| Crystal | Symmetry | Method | Remark | Formation energy [eV per atom] |
|---|---|---|---|---|
| orthorhombic Mn7LiCu4 | #25 | PBEsol | doubtful | 0.21 |
| orthorhombic Mg2RuPdZn | #44 | vdW-DF2 | doubtful: it includes the strain energy of another functional's geometry | -0.31 |
| triclinic AlGa3Sn4O14 | #1 | r²SCAN | doubtful: it includes the strain energy of another functional's geometry | -1.98 |
| trigonal CaSbAsO6 | #149 | HSE06 | doubtful: it includes the strain energy of another functional's geometry | -1.90 |
| cubic Ti3GeO | #221 | r²SCAN+rVV10 | - | -1.37 |
| C2H9N4S4P | Cc | HSE06+D3(BJ) | doubtful: it includes the strain energy of another functional's geometry | -0.29 |
| rhombohedral Mg2Cd5Te7 | #160 | mBEEF | doubtful: it includes the strain energy of another functional's geometry | -0.69 |
| monoclinic BaSbAs | #11 | AM05 | doubtful: it includes the strain energy of another functional's geometry | -0.85 |
| tetragonal Rh2CoSi | #139 | LDA | - | -0.43 |
| orthorhombic Cd3Hg2S4Se | #44 | SOGGA | doubtful: it includes the strain energy of another functional's geometry | -0.31 |
| cubic LiBaH3 | #221 | PET-OMat-S+D3(BJ) (machine-learned potential) | - | -0.60 |
| tetragonal K2TeI6 | #87 | r²SCAN | - | -1.01 |
| monoclinic MoSeTe | #12 | LDA | doubtful: it includes the strain energy of another functional's geometry | -0.47 |
| In5BAs4Sb2 | P3m1 | PET-OMAD-S (machine-learned potential) | - | 0.10 |
| tetragonal SrCoMgGa2 | #123 | LDA | - | -0.32 |
| tetragonal Cs2WOBr5 | #107 | PBEsol | doubtful: a missing or small moment may come from starting with too little spin, or none | -1.47 |
| tetragonal Hf2TaRu | #123 | TM | - | -0.33 |
| monoclinic CuBiO2 | #11 | LDA | doubtful: it includes the strain energy of another functional's geometry | -1.08 |
| TaAsSe | Immm | HSE06 | - | -0.65 |
| monoclinic ZrScAg8 | #12 | PET-MAD-S 1.6 (machine-learned potential) | - | -0.07 |
| rhombohedral W4Mn3 | #166 | r²SCAN | doubtful | 0.16 |
| orthorhombic MgZn3STe3 | #38 | PBEsol | - | -0.51 |
| SnGeSSe | P21/m | r²SCAN+rVV10 | - | -0.38 |
| monoclinic BaSrPb2Te4 | #10 | HSE06 | - | -1.20 |